First-principles data

hydroxylated monoclinic ZrO2 (-111) facet with 4.5 μ-OH groups per nm², surface O atom (bonded to Zr, and to Hf of the adsorbate; 0.6 Å above the adsorbate-free surface's top heavy atom) beside the adsorbed product of the step O-H* + O-Hf(NEtMe)3* → (O)2Hf(NEtMe)2* + HNEtMe (earlier: Hf(NEtMe)4 binds at O-H and loses NEtMe as HNEtMe), coverage 0.75 per nm² | r2SCAN on r2SCAN+rVV10 geometries (remark: the product may have lower forms) | Bader charge of O (ground state) -1.23 e | Bader charge of O (with the core hole, counting its charge) -0.74 e
TiN(111)/o-Hf0.5Zr0.5O2/TiN(111) capacitor with 5.6 excess O atoms/nm², O atom (bonded to 1 Mg at 2.09 Å, 2 Zr at 2.12 to 2.22 Å and 1 Hf at 2.12 Å; bonded to the added Mg; 3.8 Å into the orthorhombic Hf0.5Zr0.5O2 from the electrode's outer plane that the polarization points towards) at Mg on Hf's site (3.0 Å into the orthorhombic Hf0.5Zr0.5O2 from the electrode's outer plane that the polarization points towards) in a stack | r2SCAN meta-GGA (remark: one small model of the interface; the oxide has a head-to-head domain wall) | Bader charge of O (ground state) -1.43 e | gain of electrons on the atom with a core hole (in the bands within about 1 eV of the Fermi level) 0.00
beta-gallium sesquioxide, Mg-In pair (Mg_Ga–In_Ga), charge -1, on the Ga site with 6 O at 1.94 to 2.07 Å | r2SCAN meta-GGA | Bader charge of O (one atom 3.2 Å from the defect's centre) -1.34 e | Bader charge of O (mean over 2 atoms 3.3 Å from the defect's centre) -1.33 e | Bader charge of O (one atom 3.4 Å from the defect's centre) -1.30 e | Bader charge of Ga (one atom 4.0 Å from the defect's centre) 1.99 e | Bader charge of Ga (one atom 4.1 Å from the defect's centre) 2.00 e
C-type yttrium sesquioxide, Si-N pair (Si_Y–N_O), charge 0, on the Y site with 6 O at 2.25 to 2.33 Å | r2SCAN meta-GGA | Bader charge of O (mean over 2 atoms 2.2 Å from the defect's centre) -1.59 e | Bader charge of O (one atom 2.3 Å from the defect's centre) -1.59 e | Bader charge of O (mean over 2 atoms 2.9 Å from the defect's centre) -1.42 e | Bader charge of Y (mean over 2 atoms 3.0 Å from the defect's centre) 2.18 e | Bader charge of Y (one atom 3.1 Å from the defect's centre) 2.18 e | Bader charge of Y (one atom 3.6 Å from the defect's centre) 2.19 e